{"compound": "Cs2NaScP2", "space_group": "Ibam", "method": "r2SCAN+rVV10", "rms displacement of Cs along the a axis at 298 K [angstrom]": 0.154, "b-axis RMS displacement of Cs at 298 K [angstrom]": 0.138, "root mean square atomic displacement (Cs, ∥ c, 298 K) [angstrom]": 0.154, "rms displacement of Na along the a axis at 298 K [angstrom]": 0.121, "b-axis RMS displacement of Na at 298 K [angstrom]": 0.150, "root mean square atomic displacement (Na, ∥ c, 298 K) [angstrom]": 0.135}
{"compound": "Ca₆SeS₅", "space_group": "C2/m, no. 12", "method": "r²SCAN", "rms displacement of S along the a axis at 298 K [angstrom]": 0.087, "b-axis RMS displacement of S at 298 K [angstrom]": 0.087, "root mean square atomic displacement (S, ∥ c, 298 K) [angstrom]": 0.088}